CaMnRuGe2 (I-4m2), UUD spin structure; DFT-r2SCAN; magnetization M: 0.19 μB per atom
TiFe3Al2 (P4/mmm), -3.6% isotropic strain within the (001) plane; DFT-PBEsol; magnetization M: 0.20 μB per atom
VCu3 (P63/mmc), using the VPd3 cell parameters; DFT-r2SCAN; magnetization M: 0.73 μB per atom
CrFePt6 (P4/mmm), +1.6% isotropic strain within the (110) plane; v2-sregTM; magnetization M: 0.95 μB per atom
RuCoPbO6 (P-31c); r²SCAN-L; magnetization M: 0.13 μB per atom
Mn2GeSe4 (I-42m), uniaxially strained by -2.4% along [001], zero transverse strain; DFT-HSE06; magnetization M: 0.00 μB per atom
MnAuCu (I4mm); DFT-PBEsol; magnetization M: 1.28 μB per atom
Co5Ni2Si2Ge2 (P3m1); revTPSS; magnetization M: 0.26 μB per atom